Cu4Pt5 (I4/mmm, tetragonal) by r²SCAN+D3(BJ)-ATM → energy of formation -0.1 eV per atom
InPdCa (P31m, trigonal), Au_Pd (next to 3 Ca and 6 In), 1 in 9 by PET-MAD-S 1.6 (machine-learned potential) → substitution energy 0.2 eV
Sr2CuO3 (Immm), Br substituting for O (next to 1 Cu), 1 in 15 by N12 → substitution energy 2.6 eV
Sn2Si5CGe6 (P1, triclinic), neutral Si_Sn (site 2 of 2), 28-atom cell by DFT (r2SCAN) → calculated gap between filled and empty levels 0.000 eV
Pd5Se(100) (C2/m, monoclinic), 3.8 Å film by DFT (PBEsol) → work function 4.8 eV
In3AuBa (I4mm, tetragonal) by DFT (r2SCAN) → lattice constant a 4.800 Å, lattice constant c 12.10 Å
Ti5Ge3 (P6_3/mcm, hexagonal), Ru_Ge, 1 in 12 by hybrid DFT (HSE06) → density of states within about 0.4 eV of the Fermi level 0.501 states/eV per atom
Pd13Te3 (Fd-3m), Pb substituting for Pd (next to 10 Pd and 4 Te), 1 in 26 by DFT (r2SCAN) → density of states within about 0.4 eV of the Fermi level 0.572 states/eV per atom
Hg4Cd2Se3Te3 (Cm, monoclinic), neutral V_Hg (next to 1 Se and 3 Te), 36-atom cell, from the pure elements by DFT (r2SCAN) → defect formation energy 1.8 eV
B2NP (Pmn2_1, orthorhombic) by PET-MAD-S 1.6 (machine-learned potential) → bulk modulus 224 GPa
Cs2RbI3 (Immm) by HSE12s → calculated band gap 4.8 eV
NiInO3 (Pnma, orthorhombic) by DFT (PBEsol) (remark: doubtful) → lowest optical phonon at the zone centre (negative if imaginary) 70.60 cm⁻¹
TiWNb2C4(11-20) (R3m, rhombohedral), 7.7 Å film by hybrid DFT (HSE06) → density of states within about 0.2 eV of the Fermi level 0.303 states/eV per atom
Ni3FeB2 (C2, monoclinic) by DFT (PBEsol) → lattice constant a 6.490 Å, lattice constant b 4.935 Å, lattice constant c 6.500 Å
SrBa (P-3m1, trigonal) by DFT (PBEsol) → density of states within about 0.2 eV of the Fermi level 1.468 states/eV per atom, mean Fermi velocity 2.072 10⁵ m/s
Hf5N4(100) (I4/m, tetragonal), 14.2 Å film by hybrid DFT (HSE06) → work function 2.7 eV
tetragonal WO3 (P4/ncc), Rh substituting for W, 25% Rh by DFT (r2SCAN) → lattice constant a 5.182 Å, lattice constant c 7.877 Å, mean distance from the doped site to its 5 nearest neighbours 1.883 Å, change in volume per atom -2.330 %
NiZr4S8(100) (C2/m, monoclinic), 12.5 Å film by hybrid DFT (HSE06) → net moment 0.1 μB per atom
BiGa4Au3Sr2 (P-4m2, tetragonal), neutral V_Au (8-fold site), 30-atom cell by DFT (r2SCAN) → density of states within about 0.4 eV of the Fermi level 0.340 states/eV per atom
Al4N2PAs (R3m, rhombohedral), Ge_Al (site 4 of 4), 1 in 16 by DFT (r2SCAN) → lattice constant a 3.520 Å, lattice constant c 35.15 Å, mean distance from the doped site to its 3 nearest neighbours 2.311 Å, change in volume per atom 1.726 %
Hf2MgO5(001) (Cmcm, orthorhombic), 10.4 Å film by DFT (r2SCAN) → surface energy 1.9 J/m²
GaAlTe5 (I-4, tetragonal) by DFT (PBEsol) → mean electronic relative permittivity 15.51, long-wavelength refractive index (mean over directions) 3.938
Au5Y (F-43m, cubic), neutral V_Au (6-fold site), 24-atom cell, Y-rich by TM (remark: doubtful: it includes the strain energy of another functional's geometry) → defect formation energy 0.3 eV
Ga2In2SSe3 (Pm, monoclinic), neutral Se_S (next to 3 Ga), 32-atom cell by DD-RSH-CAM → calculated widest gap near the Fermi level 1.786 eV, calculated gap between filled and empty levels 1.786 eV